Simulation summary

Mg2GaGe (space group P21/m) was studied in r2SCAN meta-GGA, where its elastic stiffness constant C$_{44}$ equals 28.8 GPa, its elastic stiffness constant C$_{55}$ equals 30.5 GPa, its elastic stiffness constant C$_{66}$ equals 48.6 GPa, its elastic stiffness constant C$_{15}$ equals -14.5 GPa, its elastic stiffness constant C$_{25}$ equals -11.1 GPa and its elastic stiffness constant C$_{35}$ equals 8.3 GPa.
ordered AgIn$_{0.5}$Ga$_{0.5}$Te$_2$ (space group I$\bar{4}$2m) was studied in r2SCAN+rVV10, where its in-plane (ab) electron effective mass equals 0.052 m₀ and its electron effective mass along c equals 0.082 m₀.
Within r2SCAN meta-GGA, intermetallic MoZn$_5$Al$_8$ (space group I$\bar{4}$m2) is found to have a colour parameter L* of 85, an a* of -2, a yellowness (b*) of -1 and a colour coordinate C* (CIELAB) of 2.
the magnesium iron vanadium oxide Mg$_6$FeVO$_8$ (space group Cmmm) was studied in r2SCAN+U, where its energy above the hull (EAH) equals 64 meV atom⁻¹ and its ρ equals 4.13 g cm⁻³.
Within r2SCAN meta-GGA, the protactinium iron boride PaFe$_3$B (space group Pm$\bar{3}$m) is found to have an imaginary part of the interband dielectric function at 3 eV of 24 and an imaginary part of the interband dielectric function at 5 eV of 10.
Within r2SCAN meta-GGA, the copper zinc aluminum selenide Cu$_2$ZnAlSe$_4$ (space group I$\bar{4}$2m) is found to have a partial DOS of Cu 3d states at E$_F$ per eV and Cu atom of 1.03, a partial DOS of Zn 3d states at E$_F$ per eV and Zn atom of 0.027, a partial DOS of Al 3p states at E$_F$ per eV and Al atom of 0.040 and a partial DOS of Se 4p states at E$_F$ per eV and Se atom of 0.75.
Within r2SCAN meta-GGA, Fr2NaMgF6 (space group Fm-3m) is found to have a net spin moment of 0.1 μB/atom.
the gold indium antimonide Au$_5$In$_2$Sb$_2$ (space group P$\bar{1}$) was studied in r2SCAN meta-GGA, where its partial DOS of Au 5d states at E$_F$ per eV and Au atom equals 0.084, its partial DOS of In 5s states at E$_F$ per eV and In atom equals 0.13, its partial DOS of In 5p states at E$_F$ per eV and In atom equals 0.36, its partial DOS of Sb 5s states at E$_F$ per eV and Sb atom equals 0.052 and its partial DOS of Sb 5p states at E$_F$ per eV and Sb atom equals 0.59.